Simulation summary

At the PBEsol level, amorphous Mo60Si15N25 (melt-quenched) (remark: a learned potential made the glass) shows a DOS at E_F of 0.57 states/(eV atom). At the HSE06 level, Al incorporated on the Ta sublattice in LiNbO3-type lithium tantalate (remark: a charge may not be stable; the host's gap is unsure) shows an ε(3+/2+) − E_v of 1.11 eV, an E_c − ε(3+/2+) of 4.37 eV, an ε(2+/1+) − E_v of 1.31 eV and an E_c − ε(2+/1+) of 4.18 eV. At the transition-state theory on optB88-vdW//r2SCAN+rVV10 level, WCl5 adsorbed on clean Cu(111) surface (A = 0.88 nm², P = 10 Pa) (remark: not checked against measurements) shows a log10(equilibrium coverage) of the molecularly adsorbed species at 250 °C, as a fraction of sites and with reactions neglected of 0.0. At the r2SCAN level, the (21-33) twin interface in Ti (hcp) (remark: not checked against measurements; r2SCAN puts another bulk phase lower; a lower structure may exist; may depend on the cell's size; the boundary is a wide layer) shows a Griffith work of fracture to the crystal's plain, relaxed surfaces of 3.46 J/m^2. According to r2SCAN-D4/SMD//B3LYP-D4, aqueous-phase Si–C bond cleavage by H2O in SiF3-CH(SiH3)2 (SiC or SiCO cluster model) (3 further explicit waters, in pure water, a second alternative to the lowest path found, associative path) (remark: this method missed its lab check) has a Gibbs free energy barrier at 25 °C (largest rise from the reactants or any preceding minimum) of 144.9 kJ/mol. According to PBE0-D3(BJ)/SMD//B3LYP-D4, the reaction in which HO2⁻ in water oxidizes the silicon–silicon bond of the Si model cluster Si(SiH3)2F-SiH3 (3 additional explicit water molecules, 1 M etchant, stepwise oxidation) (remark: this method missed its lab check) has a Gibbs energy of the fourth transition state relative to the separated reactants (Si-O forms, Si-Si breaks, O-O breaks and H transfer, 25 °C) of -7.8 kJ/mol and a ΔG of the product complex vs. separated reactants (25 °C) of -506.6 kJ/mol. According to r2SCAN, heavily doped InP (F-43m) with 3.7% substitution of P by Se ([Se] = 7.3×10²⁰ cm⁻³) (neutral dopants in a periodic supercell, lattice constants fixed at the undoped r2SCAN+rVV10 values, without SOC) (remark: the same calculation in HSE06 missed its lab check) has a calculated electron-induced band gap change in the pristine host (jellium model, equal carrier density) of -0.011 eV. According to r2SCAN, an O atom (bonded to 1 In, 2 Ga and 1 Zn; to 1 In and 2 Ga without the defect; 3.03 Å from the defect) at an O vacancy (charge +2; the missing O was bonded to 1 In and 2 Ga; nearest metals In at 2.5 Å, Ga at 2.6 Å, Ga at 2.8 Å, Zn at 3.3 Å and Zn at 3.3 Å) in low-density amorphous structure of InGaZnO4 at 4.75 grams per cubic centimetre (remark: not checked against measurements; a learned potential made the glass; without the cell's charged background, about 0.2 eV higher per unit of positive charge; with the core hole its sign may differ) has an O 1s BE shift (initial state only) vs. mean O BE of the defect-free film of 0.92 eV and an initial-state O 1s core-level shift (CLS) from the same atom's binding energy in the pristine structure of 0.40 eV. According to harmonic transition-state theory on rev-vdW-DF2, the dissociation of adsorbed CH2OH into adsorbed HCHO and H on Ir(211) (remark: this method missed its lab check on barriers) has a log10 of the forward rate constant in s⁻¹ at 200 °C of 8.2, a log10 of the forward rate constant in s⁻¹ at 300 °C of 9.0, a log10 of the forward rate constant in s⁻¹ at 400 °C of 9.5 and a log10 of the backward rate constant in site⁻¹ s⁻¹ at 300 °C and unit coverages of 3.7. According to r2SCAN+rVV10, the etch reaction HfF4(s) + 2 Hacac(g) → HfF2(acac)2(g) + 2 HF(g) of bulk HfF4 (C2/c) has an energy of the overall reaction per atom removed of 2.15 eV. According to r2SCAN, an In atom (bonded to 6 O; 2.57 Å from the defect) at an O vacancy holding two H (charge +2; as one H on metal and a hydroxyl; the missing O was bonded to 2 In and 1 Zn; nearest metals In at 2.0 Å, In at 2.1 Å, Zn at 2.3 Å, In at 3.2 Å and Zn at 3.3 Å) in amorphous In-Ga-Zn-O (In:Ga:Zn = 5:1:3) (remark: not checked against measurements; a learned potential made the glass; without the cell's charged background, about 0.2 eV higher per unit of positive charge; with the core hole its sign may differ) has an In 1s BE shift (initial state only) vs. mean In BE of the defect-free film of -0.24 eV and an initial-state In 1s core-level shift (CLS) from the same atom's binding energy in the pristine structure of -0.07 eV. According to B2GP-PLYP-D3(BJ)//ωB97X-D3(BJ), the gas-phase dissociative electron attachment e⁻ + Nb(NEt2) → Nb + NEt2⁻ (remark: not checked against measurements) has a thermochemical onset at 0 K of 2.89 eV. According to rev-vdW-DF2, loss of one Cl atom from adsorbed SiH3Cl to the surface, forming SiH3* and Cl*, on Si-terminated NiSi2(111) (remark: not checked against measurements) has a ΔE of reaction with adsorbates at infinite separation of -0.89 eV. According to LC-ωPBE-D3(BJ)/SMD//B3LYP-D4, the rupture of the Si–N linkage of Si(NH2)3-NHSiH3, a molecular model of silicon nitride, by HF together with acetic acid in aqueous medium (microsolvated by 3 additional H2O, c(preassociated etchant) = 1 mol/L, associative path) (remark: this method missed its lab check) has a ΔG of the product complex vs. separated reactants (25 °C) of -97.8 kJ/mol. At the optB88-vdW//r2SCAN+rVV10 level, the reaction O-H* + MoCl5 → O-MoCl4* + HCl at a full inhibitor layer of pyrrole (bound by pyrrole + OH* → C4H4N* + H2O; 2.7 per nm²), less one molecule per cell, on amorphous Al2O3 with 7.2 OH/nm² (slab cell with a surface area of 1.11 nm²) (remark: not checked against measurements; one patch of a glass that a learned potential made; the separated products may be too high; the slab has a lower form) shows a reaction energy to the fully separated products, referenced to the separated reactants of -1.08 eV. At the HSE06 level, interstitial Nb in diamond cubic Si (Fd-3m) (charge 0, spin 1/2, about C3v symmetry, nucleus: Si with 4 Si at 2.33 to 2.35 Å, 4.53 Å from the atom with the most spin, mean of 3 alike) (remark: sensitive to the k-mesh; the isotropic part lacks core polarization) shows a smallest-magnitude principal value of the ²⁹Si hyperfine tensor of -12.1 MHz, an intermediate-magnitude principal value of the ²⁹Si hyperfine tensor of -12.1 MHz and a ²⁹Si A-tensor eigenvalue of greatest magnitude of -13.6 MHz.